First-principles data

Calculations on a neutral missing tin atom in monoclinic barium calcium tin telluride Ba2CaSnTe4 [P2/m, #10] (32-atom supercell, referenced to the pure elements) with DFT-HSE06 (remark: doubtful: it includes the strain energy of another functional's geometry) yield an E_form of 2.6 eV.

With DFT-PBEsol, we obtain for a neutral hydrogen interstitial in rhombohedral Cd7S6Se [R3m, #160] (42-atom supercell, referenced to the pure elements) an E_form of 1.6 eV.

Calculations on a neutral indium-on-lanthanum antisite in orthorhombic intermetallic LaInAl [Pnma, #62] (24-atom supercell, referenced to the pure elements) with DFT-PBEsol yield an E_form of 1.9 eV.

With PET-OMat-S (machine-learned potential), we obtain for a neutral missing rhodium atom (site 3 of 3) in tetragonal lanthanum manganese rhodium germanide La2MnRh4Ge3 [P-4m2, #115] (30-atom supercell, referenced to the pure elements) (remark: not the ground state) an E_form of 1.6 eV.

Calculations on a neutral silicon-on-germanium antisite in hexagonal GeSi5 [P63mc, #186] (Ge-rich limit, 48-atom supercell) with AM05 (remark: doubtful: it includes the strain energy of another functional's geometry) yield an E_form of -0.1 eV.

With DFT-r2SCAN, we obtain for a neutral vanadium-on-gallium antisite in tetragonal intermetallic VMnGa [I4mm, #107] (27-atom supercell, referenced to the pure elements) an E_form of -0.4 eV.

Calculations on a neutral tin-on-arsenic antisite in hexagonal yttrium tin arsenide Y10Sn3As3 [P-62m, #189] (32-atom supercell, referenced to the pure elements) with r2SCAN+D3(BJ) yield an E_form of 0.9 eV.

Calculations on a neutral missing indium atom (next to 4 As) in trigonal Ga2In2PAs3 [P3m1, #156] (32-atom supercell, referenced to the pure elements) with MS2 (remark: doubtful: it includes the strain energy of another functional's geometry) yield an E_form of 2.9 eV.

With DFT-r2SCAN, we obtain for a neutral missing cadmium atom (site 3 of 7) in rhombohedral ZnCd7SeTe7 [R3m, #160] (48-atom supercell, referenced to the pure elements) an E_form of 2.8 eV.

With DFT-PBEsol, we obtain for a neutral Mn-on-S antisite in Zr6MnS2 [P31m] (27-atom cell, from the pure elements) an E_form of 4.1 eV.

Calculations on a neutral Cu-on-Ir antisite in NbIrCu4 [F-43m] (24-atom cell, from the pure elements) with optB86b-vdW (remark: doubtful: it includes the strain energy of another functional's geometry) yield an E_form of 1.5 eV.

Calculations on a neutral Ta vacancy in Ta2Mn3Ge [P63/mmc] (36-atom cell, from the pure elements) with r2SCAN+rVV10 yield an E_form of 4.4 eV.

With DFT-HSE06, we obtain for a neutral nitrogen interstitial in hexagonal hafnium nickel antimonide Hf5NiSb3 [P63/mcm, #193] (36-atom supercell, referenced to the pure elements) (remark: doubtful: it includes the strain energy of another functional's geometry) an E_form of -1.6 eV.

Calculations on a neutral gallium interstitial in hexagonal intermetallic BaZnGa [P-6m2, #187] (24-atom supercell, referenced to the pure elements) with PET-OMat-S (machine-learned potential) yield an E_form of 0.6 eV.

With rev-vdW-DF2, we obtain for a neutral Si vacancy (site 3 of 5) in W4MoGe5Si5 [Cm] (30-atom cell, from the pure elements) (remark: doubtful: it includes the strain energy of another functional's geometry) an E_form of 1.8 eV.

Calculations on a neutral zinc-on-tellurium antisite (site 1 of 2) in trigonal Zn4S2SeTe [P3m1, #156] (48-atom supercell, referenced to the pure elements) with DFT-PBEsol yield an E_form of 2.6 eV.

Calculations on a neutral missing magnesium atom (site 1 of 3) in trigonal magnesium cadmium zinc oxide Mg3CdZn4O8 [P3m1, #156] (48-atom supercell, referenced to the pure elements) with DFT-r2SCAN yield an E_form of 8.7 eV.

With optB88-vdW, we obtain for a neutral rhodium-on-germanium antisite (site 1 of 2) in tetragonal barium calcium rhodium germanide BaCaRh2Ge2 [P4mm, #99] (24-atom supercell, referenced to the pure elements) an E_form of 1.5 eV.

With DFT (LDA), we obtain for a neutral missing germanium atom in triclinic CsGeBrI2 [P1, #1] (30-atom supercell, referenced to the pure elements) (remark: doubtful: it includes the strain energy of another functional's geometry) an E_form of 1.3 eV.

With BEEF-vdW, we obtain for a neutral missing antimony atom (site 3 of 3) in monoclinic In4AsSb3 [Pm, #6] (32-atom supercell, referenced to the pure elements) (remark: doubtful: it includes the strain energy of another functional's geometry) an E_form of 1.2 eV.

With PET-OMat-S (machine-learned potential), we obtain for a neutral Al interstitial in Y4Al4O11 [Pm] (38-atom cell, from the pure elements) an E_form of 6.4 eV.

With r2SCAN+SOC, we obtain for a neutral tin-on-gallium antisite in orthorhombic zinc gallium tin antimonide ZnGaSnSb3 [Imm2, #44] (30-atom supercell, referenced to the pure elements) (remark: doubtful: it includes the strain energy of another functional's geometry) an E_form of 0.8 eV.

With DFT-PBEsol, we obtain for a neutral missing rhodium atom in monoclinic intermetallic RhCu2Zn5 [C2/m, #12] (32-atom supercell, referenced to the pure elements) an E_form of 1.7 eV.

With TM, we obtain for a neutral hydrogen interstitial in β-potassium silyl (40-atom supercell, referenced to the pure elements) (remark: doubtful: it includes the strain energy of another functional's geometry) an E_form of 0.8 eV.

Calculations on a neutral missing iridium atom (site 1 of 3) in orthorhombic calcium iridium boride Ca2Ir5B4 [Fmmm, #69] (44-atom supercell, referenced to the pure elements) with PET-OMat-S (machine-learned potential) yield an E_form of 2.9 eV.

Calculations on a neutral magnesium interstitial in hexagonal intermetallic Mg7Ga4 [P-6m2, #187] (Mg-rich limit, 33-atom supercell) with PET-OMat-S (machine-learned potential) yield an E_form of 0.4 eV.

Calculations on a neutral P-on-B antisite (next to 3 N and 1 P) in B3N2P [C222] (24-atom cell, from the pure elements) with DFT (LDA) (remark: doubtful: it includes the strain energy of another functional's geometry) yield an E_form of 3.4 eV.

With DFT-r2SCAN, we obtain for a neutral barium interstitial in trigonal barium titanium indium oxide Ba3Ti2InO9 [P-3m1, #164] (30-atom supercell, referenced to the pure elements) an E_form of 2.2 eV.

With DFT-PBEsol, we obtain for a neutral Rb interstitial in RbCuF3 [P4/mbm] (30-atom cell, from the pure elements) (remark: doubtful: it relaxed to a cell whose proportions differ from the given one's by over 8%) an E_form of 1.4 eV.

With DFT-r2SCAN, we obtain for a neutral missing zirconium atom in hexagonal intermetallic HfZr2 [P6/mmm, #191] (Zr-rich limit, 36-atom supercell) an E_form of 2.2 eV.

Calculations on a neutral palladium-on-lanthanum antisite (8-fold site) in monoclinic lanthanum palladium germanide La2PdGe2 [C2/m, #12] (30-atom supercell, referenced to the pure elements) with DFT-r2SCAN yield an E_form of 2.0 eV.

With DFT-r2SCAN, we obtain for a neutral palladium-on-platinum antisite (4-fold site) in tetragonal calcium platinum palladium germanide Ca2Pt3PdGe4 [P-4m2, #115] (30-atom supercell, referenced to the pure elements) an E_form of 0.3 eV.